{"compound": "ScAl", "space_group": "Pm-3m", "system": "Cr migration by the vacancy mechanism, on Al's site, paired with a vacancy of Al", "method": "PBEsol on r2SCAN geometries", "transition-state chromium magnetic moment [Bohr magnetons]": 1.94}
{"compound": "Ti₃SiC₂", "space_group": "P6₃/mmc", "system": "substitutional chromium on the titanium site, the lowest of the inequivalent sites", "method": "optB86b-vdW on r2SCAN geometries", "magnetic moment on the Cr atom [Bohr magnetons]": 0.28}